Computed values

crystal; symmetry; system; method; E_vac − E_VBM [eV]
O3VZn; Cmcm; (0 1 0)-oriented surface, thickness t = 15.2 Å; HSE; 7.09